Calculated properties

rhombohedral MnSbS2 in #166 by r²SCAN → nearest-neighbour Mn–S distance 2.43 Å, nearest-neighbour Sb–S distance 2.69 Å
ScNi6Al6 in Immm by r²SCAN → dNN(Ni–Ni) 2.43 Å, nearest-neighbour Ni–Al distance 2.44 Å, nearest-neighbour Sc–Al distance 2.75 Å
TlIn2NpCl6 in C2/m by r2SCAN+U → nearest-neighbour Np–Cl distance 2.72 Å, nearest-neighbour In–Cl distance 3.09 Å, nearest-neighbour Tl–Cl distance 3.17 Å
BaMgZn in C2/m by r²SCAN → dNN(Zn–Zn) 2.60 Å, nearest-neighbour Mg–Zn distance 2.74 Å, nearest-neighbour Ba–Zn distance 3.36 Å
Na2ErPuO6 in R-3 by r²SCAN → nearest-neighbour Pu–O distance 2.00 Å, nearest-neighbour Er–O distance 2.22 Å, nearest-neighbour Na–O distance 2.35 Å
triclinic C26H28CoN6O8 in #2 by r2SCAN+rVV10 → nearest-neighbour Co–O distance 2.07 Å
B19′ ZrCu martensite by r²SCAN → dNN(Cu–Cu) 2.54 Å, nearest-neighbour Zr–Cu distance 2.72 Å
orthorhombic Ta5Ru6Pt in #71 by r²SCAN → nearest-neighbour Ta–Ru distance 2.61 Å, nearest-neighbour Ta–Pt distance 2.82 Å
cubic LaScZn2 in #225 by r²SCAN → nearest-neighbour La–Zn distance 3.09 Å, nearest-neighbour Sc–Zn distance 3.09 Å
Sr2Cu2In3 in C2/m by r²SCAN → nearest-neighbour Cu–In distance 2.68 Å, nearest-neighbour Sr–Cu distance 3.19 Å
triclinic Ti6CBr12 in #2 by r2SCAN+U+rVV10 → nearest-neighbour Ti–C distance 2.14 Å, nearest-neighbour Ti–Br distance 2.52 Å
tetragonal SrPd2GeAs in #107 by r²SCAN → nearest-neighbour Pd–Ge distance 2.52 Å, nearest-neighbour Ge–As distance 2.56 Å, nearest-neighbour Sr–As distance 3.34 Å
orthorhombic Gd2Rh2Pb in #65 by r²SCAN → nearest-neighbour Rh–Pb distance 2.77 Å, nearest-neighbour Gd–Rh distance 2.84 Å
C8H4N2 in Pmn21 by r2SCAN+rVV10 → nearest-neighbour C–H distance 1.08 Å, nearest-neighbour C–N distance 1.16 Å, dNN(C–C) 1.39 Å
orthorhombic LiNiPtO4 in #74 by r2SCAN+U → nearest-neighbour Ni–O distance 1.92 Å, nearest-neighbour Li–O distance 1.94 Å, nearest-neighbour Pt–O distance 2.00 Å
rhombohedral YNi4P2 in #166 by r²SCAN → nearest-neighbour Ni–P distance 2.23 Å, nearest-neighbour Y–P distance 2.92 Å
Ba2Ca in R-3m by r²SCAN → nearest-neighbour Ba–Ca distance 4.20 Å
orthorhombic Tl2CaCl4 in #61 by r2SCAN+rVV10 → nearest-neighbour Ca–Cl distance 2.70 Å, nearest-neighbour Tl–Cl distance 3.10 Å
monoclinic La3Ge2S8Cl in #15 by r²SCAN → nearest-neighbour Ge–S distance 2.20 Å, nearest-neighbour La–Cl distance 2.90 Å, nearest-neighbour La–S distance 2.93 Å
orthorhombic K2Al2Si3O10 in #43 by r²SCAN → nearest-neighbour Si–O distance 1.61 Å, nearest-neighbour Al–O distance 1.74 Å, nearest-neighbour K–O distance 2.78 Å
hexagonal CrPd5 in #189 by r²SCAN → dNN(Pd–Pd) 2.74 Å, nearest-neighbour Cr–Pd distance 2.75 Å
monoclinic Sc2Hf3ZrN6 in #12 by r²SCAN → nearest-neighbour Hf–N distance 2.22 Å, nearest-neighbour Sc–N distance 2.26 Å, nearest-neighbour Zr–N distance 2.29 Å
trigonal CsScVI6 in #149 by r2SCAN+U+rVV10 → nearest-neighbour V–I distance 2.86 Å, nearest-neighbour Sc–I distance 2.88 Å, nearest-neighbour Cs–I distance 3.78 Å
trigonal Y3SbAs2 in #164 by r2SCAN+rVV10 → nearest-neighbour Y–As distance 2.91 Å, nearest-neighbour Y–Sb distance 3.06 Å